First-principles data

Sr2Sn3O8 (C2/m, #12) by rigid-ion Morse (force field) (remark: without LO-TO splitting) => ω_max(Γ) 737 1/cm